Relaxed structures from a DFT study of interstitial C at the C core of the Lomer edge dislocation in SiC (F-43m)

They can include metastable forms and reference structures, such as a clean host or a free molecule. Learned potentials proposed many of the starting structures, and made any amorphous part.

The defect in the dipole's cell (C281Si280), relaxed in r2SCAN:
561
Lattice="15.3561 -15.482 -1.5404 15.3562 15.482 1.5401 0 0 12.3218" pbc="T T T"
Si 15.354 -13.814 0.001
C 16.997 -12.718 0.001
C 13.956 -12.644 0.003
Si 15.757 -9.395 0.001
Si 18.836 -9.434 0.001
Si 12.745 -9.324 0.001
Si 9.731 -9.221 -0.001
C 14.28 -8.268 0.001
C 17.318 -8.301 0.001
C 20.436 -8.34 0.001
C 8.187 -8.211 0
C 11.271 -8.22 0
Si 6.651 -5.172 0.001
Si 9.723 -5.172 0.001
Si 12.727 -5.081 0.001
Si 15.72 -4.994 0.001
Si 18.807 -4.946 0.001
Si 21.962 -4.851 0
Si 25.126 -4.852 0.001
C 8.187 -4.185 0.001
C 5.184 -4.067 0.001
C 11.191 -4.067 0.001
C 14.151 -3.912 0.001
C 17.195 -3.863 0.001
C 20.315 -3.784 0
C 26.772 -3.785 0.001
C 23.544 -3.654 0.001
Si 7.042 -1.047 0.001
Si 9.333 -1.046 0.001
Si 4.203 -0.679 0.001
Si 12.172 -0.679 0.001
Si 1.182 -0.584 0.001
Si 15.193 -0.584 0.001
Si 18.229 -0.52 0
Si 28.858 -0.52 0
Si 21.262 -0.401 0.001
Si 25.825 -0.401 0
C 15.091 -14.902 1.54
Si 14.094 -11.561 1.543
Si 17.14 -11.626 1.542
C 18.772 -10.553 1.541
C 15.679 -10.486 1.543
C 12.691 -10.376 1.544
Si 8.187 -7.197 1.54
Si 11.27 -7.198 1.541
Si 14.286 -7.201 1.542
Si 17.324 -7.191 1.542
Si 20.436 -7.189 1.54
Si 23.544 -7.187 1.539
C 6.643 -6.188 1.541
C 9.732 -6.188 1.541
C 12.773 -6.128 1.541
C 15.782 -6.085 1.542
C 18.861 -6.07 1.542
C 21.988 -6.014 1.538
Si 8.187 -3.182 1.541
Si 5.257 -3.025 1.542
Si 11.117 -3.025 1.542
Si 14.022 -2.828 1.542
Si 17.064 -2.765 1.543
Si 23.544 -2.461 1.504
C 6.774 -2.055 1.541
C 9.6 -2.054 1.542
C 3.944 -1.762 1.541
C 12.43 -1.761 1.541
C 15.435 -1.671 1.541
C 18.508 -1.612 1.541
C 28.579 -1.612 1.541
C 21.679 -1.468 1.544
C 25.409 -1.468 1.544
Si 6.249 1.439 1.541
Si 10.126 1.438 1.541
Si 3.073 1.602 1.542
Si 13.302 1.602 1.542
Si 16.377 1.668 1.542
Si 19.377 1.763 1.542
Si 27.71 1.763 1.542
C 8.187 2.415 1.542
C 4.797 2.661 1.541
C 11.578 2.661 1.541
C 14.734 2.764 1.542
C 17.776 2.838 1.543
C 20.658 3.049 1.548
C 26.43 3.049 1.548
C 23.544 3.277 1.515
Si 6.626 5.96 1.541
Si 9.749 5.96 1.541
Si 12.895 6.048 1.541
Si 15.974 6.087 1.542
Si 18.986 6.158 1.542
Si 22 6.26 1.539
C 8.188 7.128 1.541
C 11.295 7.142 1.541
C 14.413 7.181 1.541
C 17.45 7.214 1.541
C 20.46 7.262 1.54
Si 19.003 10.401 1.541
Si 12.924 10.535 1.541
Si 16.011 10.488 1.541
C 14.536 11.619 1.541
C 17.579 11.57 1.541
Si 20.21 -2.671 1.551
Si 26.878 -2.672 1.551
Si 22.202 2.098 1.564
Si 24.885 2.098 1.563
Si 15.33 -13.818 3.081
C 13.93 -12.651 3.081
C 16.983 -12.721 3.081
Si 15.755 -9.395 3.082
Si 18.835 -9.434 3.081
Si 12.743 -9.324 3.083
Si 9.728 -9.226 3.078
C 14.279 -8.268 3.083
C 17.317 -8.301 3.082
C 20.435 -8.34 3.081
C 8.187 -8.212 3.079
C 11.268 -8.222 3.08
Si 6.651 -5.173 3.082
Si 9.723 -5.173 3.082
Si 12.728 -5.081 3.082
Si 15.722 -4.993 3.083
Si 18.809 -4.948 3.084
Si 21.966 -4.854 3.075
Si 25.122 -4.854 3.075
C 8.187 -4.185 3.082
C 5.183 -4.068 3.082
C 11.191 -4.067 3.082
C 14.153 -3.912 3.082
C 17.199 -3.863 3.083
C 20.32 -3.79 3.085
C 26.768 -3.79 3.085
C 23.544 -3.653 3.063
Si 7.04 -1.044 3.081
Si 9.335 -1.044 3.081
Si 4.189 -0.679 3.081
Si 12.185 -0.679 3.081
Si 1.145 -0.583 3.081
Si 15.23 -0.583 3.081
Si 18.327 -0.514 3.08
Si 28.76 -0.514 3.079
Si 21.513 -0.363 3.076
Si 25.574 -0.363 3.076
C 5.907 0.378 3.081
C 10.467 0.378 3.081
C 2.816 0.517 3.081
C 13.559 0.517 3.081
C 16.64 0.58 3.08
C 19.732 0.679 3.079
C 27.355 0.679 3.079
C 22.719 1.058 3.068
C 24.368 1.058 3.068
Si 8.187 3.587 3.082
Si 4.918 3.769 3.082
Si 11.457 3.768 3.082
Si 14.591 3.856 3.082
Si 17.637 3.921 3.084
Si 20.588 4.096 3.087
Si 26.499 4.096 3.086
Si 23.544 4.262 3.072
C 6.601 4.795 3.081
C 9.774 4.795 3.081
C 12.959 4.929 3.082
C 16.052 4.996 3.083
C 19.04 5.106 3.084
C 22.012 5.246 3.074
C 25.075 5.246 3.074
Si 11.295 8.293 3.081
Si 14.407 8.291 3.082
Si 17.445 8.281 3.082
Si 20.46 8.284 3.081
C 12.87 9.411 3.082
C 15.949 9.396 3.082
C 18.958 9.354 3.082
C 9.744 9.467 3.079
Si 14.668 12.717 3.084
Si 17.709 12.654 3.082
C 16.296 13.811 3.081
C 15.081 -14.904 4.621
Si 14.084 -11.565 4.621
Si 17.134 -11.628 4.621
C 18.769 -10.554 4.621
C 15.672 -10.489 4.621
C 12.681 -10.382 4.621
Si 8.187 -7.2 4.622
Si 11.269 -7.2 4.622
Si 14.287 -7.2 4.622
Si 17.325 -7.191 4.622
Si 20.437 -7.19 4.62
Si 23.544 -7.188 4.62
C 6.643 -6.19 4.622
C 9.731 -6.189 4.622
C 12.772 -6.129 4.622
C 15.783 -6.085 4.622
C 18.862 -6.071 4.623
C 21.989 -6.016 4.618
Si 8.187 -3.181 4.622
Si 5.254 -3.023 4.622
Si 11.12 -3.023 4.621
Si 14.031 -2.825 4.621
Si 17.084 -2.759 4.621
Si 20.244 -2.661 4.621
Si 26.843 -2.662 4.621
Si 23.544 -2.522 4.614
C 6.773 -2.054 4.622
C 9.602 -2.053 4.622
C 3.937 -1.762 4.621
C 12.437 -1.761 4.621
C 15.452 -1.671 4.621
C 18.543 -1.609 4.62
C 28.544 -1.609 4.62
C 21.757 -1.473 4.618
C 25.33 -1.473 4.619
Si 6.243 1.438 4.622
Si 10.132 1.438 4.622
Si 3.061 1.6 4.622
Si 13.314 1.6 4.621
Si 16.401 1.664 4.621
Si 19.422 1.757 4.621
Si 27.665 1.757 4.621
Si 22.251 2.074 4.62
Si 24.836 2.074 4.619
C 8.187 2.415 4.622
C 4.79 2.66 4.621
C 11.585 2.66 4.621
C 14.748 2.761 4.621
C 17.801 2.83 4.622
C 20.695 3.038 4.621
C 26.392 3.038 4.621
C 23.544 3.307 4.617
Si 6.625 5.959 4.621
Si 9.75 5.959 4.621
Si 12.896 6.048 4.622
Si 15.976 6.086 4.623
Si 18.988 6.157 4.623
Si 22.003 6.256 4.618
C 8.188 7.128 4.62
C 11.295 7.142 4.621
C 14.414 7.18 4.622
C 17.452 7.214 4.623
C 20.463 7.26 4.62
Si 19.003 10.401 4.622
Si 12.922 10.534 4.624
Si 16.009 10.488 4.623
C 14.532 11.619 4.624
C 17.578 11.569 4.622
Si 15.33 -13.818 6.161
C 13.93 -12.652 6.161
C 16.983 -12.721 6.161
Si 15.755 -9.396 6.16
Si 18.836 -9.434 6.161
Si 12.743 -9.325 6.159
Si 9.728 -9.226 6.164
C 14.279 -8.269 6.16
C 17.317 -8.302 6.161
C 20.436 -8.34 6.161
C 8.187 -8.213 6.164
C 11.268 -8.222 6.163
Si 6.651 -5.172 6.161
Si 9.724 -5.172 6.161
Si 12.73 -5.08 6.161
Si 15.726 -4.991 6.161
Si 18.815 -4.943 6.161
Si 21.966 -4.863 6.161
Si 25.122 -4.863 6.161
C 8.187 -4.185 6.161
C 5.182 -4.067 6.161
C 11.193 -4.067 6.161
C 14.157 -3.911 6.161
C 17.206 -3.859 6.161
C 20.331 -3.783 6.161
C 26.756 -3.783 6.161
C 23.544 -3.674 6.161
Si 7.039 -1.043 6.161
Si 9.336 -1.043 6.162
Si 4.185 -0.679 6.162
Si 12.189 -0.679 6.161
Si 1.137 -0.583 6.162
Si 15.238 -0.583 6.161
Si 18.341 -0.515 6.161
Si 28.746 -0.515 6.161
Si 21.539 -0.367 6.161
Si 25.548 -0.367 6.161
C 5.904 0.377 6.161
C 10.47 0.377 6.162
C 2.81 0.516 6.162
C 13.565 0.516 6.161
C 16.65 0.578 6.161
C 19.748 0.673 6.161
C 27.34 0.673 6.161
C 22.724 1.06 6.161
C 24.363 1.06 6.161
Si 8.187 3.587 6.161
Si 4.916 3.768 6.161
Si 11.459 3.768 6.161
Si 14.596 3.854 6.161
Si 17.647 3.917 6.161
Si 20.604 4.089 6.161
Si 26.483 4.089 6.161
Si 23.544 4.272 6.161
C 6.6 4.795 6.161
C 9.775 4.795 6.161
C 12.962 4.928 6.161
C 16.059 4.993 6.161
C 19.049 5.1 6.161
C 22.013 5.253 6.161
C 25.074 5.254 6.161
Si 11.294 8.292 6.161
Si 14.406 8.291 6.163
Si 17.444 8.282 6.162
Si 20.462 8.282 6.162
C 12.869 9.411 6.163
C 15.947 9.397 6.163
C 18.958 9.353 6.162
C 9.742 9.466 6.159
Si 14.647 12.723 6.162
Si 17.699 12.657 6.162
C 16.279 13.811 6.161
C 15.091 -14.902 7.703
Si 14.094 -11.561 7.699
Si 17.14 -11.626 7.7
C 18.772 -10.553 7.701
C 15.679 -10.486 7.7
C 12.691 -10.376 7.698
Si 8.187 -7.197 7.702
Si 11.271 -7.198 7.701
Si 14.287 -7.201 7.7
Si 17.325 -7.191 7.7
Si 20.437 -7.19 7.702
Si 23.544 -7.188 7.703
C 6.642 -6.188 7.702
C 9.732 -6.188 7.702
C 12.774 -6.128 7.701
C 15.783 -6.085 7.7
C 18.862 -6.071 7.699
C 21.989 -6.016 7.704
Si 8.187 -3.181 7.701
Si 5.254 -3.023 7.701
Si 11.12 -3.023 7.701
Si 14.031 -2.825 7.701
Si 17.084 -2.759 7.702
Si 20.244 -2.661 7.702
Si 26.843 -2.662 7.702
Si 23.544 -2.523 7.709
C 6.773 -2.054 7.701
C 9.602 -2.054 7.701
C 3.937 -1.762 7.702
C 12.437 -1.761 7.702
C 15.452 -1.671 7.702
C 18.543 -1.609 7.702
C 28.544 -1.609 7.702
C 21.757 -1.473 7.704
C 25.33 -1.473 7.704
Si 6.243 1.438 7.701
Si 10.132 1.438 7.701
Si 3.061 1.6 7.701
Si 13.314 1.6 7.701
Si 16.401 1.664 7.701
Si 19.422 1.757 7.701
Si 27.665 1.757 7.701
Si 22.251 2.074 7.703
Si 24.836 2.073 7.703
C 8.187 2.415 7.701
C 4.79 2.66 7.702
C 11.584 2.66 7.702
C 14.748 2.761 7.702
C 17.801 2.83 7.701
C 20.695 3.038 7.702
C 26.392 3.038 7.702
C 23.544 3.307 7.705
Si 6.625 5.959 7.701
Si 9.749 5.959 7.701
Si 12.895 6.047 7.701
Si 15.976 6.086 7.7
Si 18.988 6.157 7.7
Si 22.003 6.256 7.705
C 8.188 7.128 7.701
C 11.295 7.142 7.701
C 14.414 7.179 7.701
C 17.452 7.213 7.7
C 20.463 7.26 7.703
Si 19.001 10.402 7.701
Si 12.916 10.538 7.702
Si 16.005 10.491 7.702
C 14.525 11.623 7.702
C 17.574 11.571 7.702
Si 15.354 -13.814 9.241
C 16.997 -12.718 9.241
C 13.955 -12.644 9.24
Si 15.757 -9.395 9.241
Si 18.837 -9.434 9.241
Si 12.745 -9.324 9.241
Si 9.731 -9.222 9.243
C 14.281 -8.268 9.241
C 17.318 -8.301 9.241
C 20.436 -8.34 9.242
C 8.187 -8.211 9.243
C 11.271 -8.22 9.242
Si 6.651 -5.172 9.241
Si 9.723 -5.172 9.241
Si 12.729 -5.081 9.241
Si 15.722 -4.994 9.24
Si 18.81 -4.948 9.239
Si 21.966 -4.854 9.248
Si 25.122 -4.855 9.248
C 8.187 -4.185 9.241
C 5.183 -4.067 9.241
C 11.192 -4.067 9.241
C 14.154 -3.912 9.241
C 17.199 -3.863 9.239
C 20.32 -3.79 9.237
C 26.768 -3.791 9.237
Si 7.04 -1.044 9.242
Si 9.335 -1.044 9.242
Si 4.189 -0.679 9.242
Si 12.185 -0.679 9.242
Si 1.145 -0.583 9.242
Si 15.23 -0.583 9.242
Si 18.327 -0.514 9.243
Si 28.76 -0.515 9.243
Si 21.513 -0.363 9.247
Si 25.574 -0.363 9.246
C 5.907 0.378 9.242
C 10.467 0.378 9.242
C 2.816 0.517 9.242
C 13.559 0.517 9.242
C 16.64 0.58 9.243
C 19.732 0.678 9.244
C 27.355 0.679 9.243
Si 8.187 3.587 9.241
Si 4.918 3.769 9.241
Si 11.456 3.769 9.241
Si 14.591 3.856 9.241
Si 17.637 3.921 9.239
Si 20.588 4.095 9.236
Si 26.499 4.095 9.236
C 6.601 4.795 9.242
C 9.774 4.795 9.242
C 12.959 4.929 9.241
C 16.052 4.996 9.24
C 19.04 5.106 9.239
C 22.012 5.246 9.249
C 25.075 5.246 9.249
Si 11.294 8.292 9.242
Si 14.406 8.29 9.24
Si 17.444 8.281 9.24
Si 20.46 8.284 9.242
C 12.869 9.41 9.24
C 15.947 9.396 9.24
C 18.957 9.354 9.241
C 9.742 9.466 9.245
Si 14.647 12.723 9.242
Si 17.699 12.656 9.242
C 16.279 13.811 9.242
C 23.544 -3.653 9.259
C 22.719 1.058 9.254
C 24.368 1.058 9.254
Si 23.544 4.262 9.251
C 15.146 -14.899 10.782
Si 14.099 -11.559 10.782
Si 17.144 -11.625 10.782
C 18.774 -10.552 10.782
C 15.682 -10.485 10.782
C 12.693 -10.377 10.782
Si 8.187 -7.196 10.782
Si 11.271 -7.198 10.782
Si 14.287 -7.201 10.782
Si 17.324 -7.191 10.782
Si 20.436 -7.189 10.783
Si 23.544 -7.187 10.784
C 6.642 -6.188 10.782
C 9.732 -6.188 10.782
C 12.774 -6.127 10.782
C 15.782 -6.085 10.781
C 18.861 -6.071 10.781
C 21.988 -6.014 10.784
Si 8.187 -3.182 10.782
Si 5.257 -3.025 10.782
Si 11.117 -3.024 10.781
Si 14.022 -2.828 10.781
Si 17.064 -2.765 10.779
Si 20.21 -2.671 10.772
Si 26.878 -2.672 10.772
Si 23.544 -2.46 10.819
C 6.774 -2.055 10.782
C 9.6 -2.054 10.782
C 3.944 -1.761 10.782
C 12.43 -1.761 10.782
C 15.435 -1.671 10.782
C 18.508 -1.612 10.782
C 28.579 -1.612 10.782
C 21.679 -1.468 10.779
C 25.409 -1.468 10.779
Si 6.249 1.439 10.782
Si 10.126 1.439 10.782
Si 3.073 1.602 10.782
Si 13.301 1.602 10.781
Si 16.377 1.668 10.781
Si 19.378 1.762 10.781
Si 27.71 1.763 10.781
Si 22.202 2.098 10.759
Si 24.885 2.098 10.759
C 8.187 2.415 10.782
C 4.797 2.661 10.782
C 11.578 2.661 10.782
C 14.734 2.764 10.781
C 17.776 2.838 10.78
C 20.658 3.049 10.774
C 26.43 3.049 10.774
C 23.544 3.277 10.807
Si 6.626 5.96 10.782
Si 9.749 5.96 10.782
Si 12.894 6.048 10.782
Si 15.974 6.087 10.781
Si 18.986 6.158 10.781
Si 22 6.26 10.783
C 8.188 7.128 10.783
C 11.295 7.142 10.783
C 14.413 7.181 10.781
C 17.45 7.214 10.781
C 20.46 7.262 10.782
Si 19.002 10.401 10.781
Si 12.922 10.533 10.779
Si 16.009 10.488 10.78
C 14.532 11.618 10.78
C 17.577 11.57 10.781
C 5.915 0.379 12.322
C 10.459 0.379 12.322
C 23.544 0.352 12.323
C 2.836 0.519 12.323
C 13.538 0.519 12.322
C 16.585 0.583 12.322
C 19.579 0.676 12.322
C 27.508 0.676 12.322
C 22.316 1.058 12.322
C 24.772 1.058 12.322
Si 8.187 3.587 12.322
Si 4.92 3.769 12.322
Si 11.455 3.769 12.322
Si 14.587 3.857 12.322
Si 17.632 3.922 12.322
Si 20.588 4.095 12.322
Si 26.499 4.096 12.322
Si 23.544 4.274 12.322
C 6.602 4.795 12.323
C 9.773 4.795 12.323
C 12.957 4.93 12.322
C 16.049 4.997 12.322
C 19.038 5.105 12.322
C 22.009 5.251 12.322
C 25.078 5.251 12.322
Si 11.295 8.293 12.323
Si 14.406 8.291 12.322
Si 17.444 8.281 12.322
Si 20.46 8.284 12.322
C 12.87 9.411 12.322
C 15.948 9.396 12.322
C 18.957 9.354 12.322
C 9.743 9.467 12.325
Si 14.668 12.717 12.32
Si 17.709 12.654 12.321
C 16.296 13.811 12.322
